{"formula": "W on Cu's site in amorphous Cu50Ta50", "case": "mean over sites", "xc": "RPBE on r2SCAN geometries", "remark": "the same calculation in r2SCAN missed its lab check; a learned potential made the glass; only 1 site gave a value; sites were chosen for an easy hop of the host's atom", "Ea(vacancy hop) − Ea(Cu self-hop), from barrier difference minus vacancy binding [eV]": 0.23}
{"formula": "Sn-for-Cu substitution in amorphous Cu50Ta50", "case": "mean value over the sites sampled", "xc": "RPBE on r2SCAN geometries", "remark": "the same calculation in r2SCAN missed its lab check; a learned potential made the glass; only 1 site gave a value; sites were chosen for an easy hop of the host's atom", "Ea(vacancy hop) − Ea(Cu self-hop), from barrier difference minus vacancy binding [eV]": -0.08}